{"formula": "InSeO3H", "sg": "P-1", "xc": "GGA-PBEsol", "volume [Å³ per atom]": 13}
{"formula": "Ag2ZnSiTe4", "sg": "I-4", "xc": "optB88-vdW+U", "volume [Å³ per atom]": 30}
{"formula": "Mg5Se4Te", "sg": "I4/m", "xc": "PET-OMAD-S+D3(BJ) (machine-learned potential)", "volume [Å³ per atom]": 20}
{"formula": "Ir4CuAuZn6", "sg": "C2/m", "case": "C2/m order", "xc": "r2SCAN+SOC", "volume [Å³ per atom]": 14}